Simulation summary

short-circuited SrRuO3/PbTiO3/SrRuO3 (001) capacitor with a tetragonal P4mm film and SrO-terminated electrodes, TiO2-terminated film of 9 cation planes, cubic perovskite SrRuO3 electrodes coherently strained to the film, sharp interfaces, monodomain; r2SCAN+rVV10 (remark: not checked against measurements); principal strain ε_min of the electrode constrained to the film lattice (negative if compressive): -1.0 %; principal strain ε_max of the electrode constrained to the film lattice (negative if compressive): -1.0 %
short-circuited TaN(111)/Zn0.67Mg0.33O(0001)/TaN(111) capacitor with a wurtzite film and Ta-terminated electrodes, monodomain ordered-alloy slab of 8 cation planes, minority cations forming zigzag chains, NaCl-structure TaN strained to be commensurate with the slab; r2SCAN+rVV10 (remark: not checked against measurements); principal strain ε_min of the electrode constrained to the film lattice (negative if compressive): 4.4 %; principal strain ε_max of the electrode constrained to the film lattice (negative if compressive): 4.4 %
shorted metal-ferroelectric-metal structure of Pca2_1 HfO2(001) with Ti-terminated TiN(111) as top and bottom electrodes, 4 cation monolayers, rocksalt TiN epitaxially strained to the ferroelectric, atomically sharp interfaces, monodomain, P referenced to the Fm-3m fluorite phase; r2SCAN+rVV10 (remark: not checked against measurements); principal strain ε_min of the electrode constrained to the film lattice (negative if compressive): 0.7 %; principal strain ε_max of the electrode constrained to the film lattice (negative if compressive): 1.0 %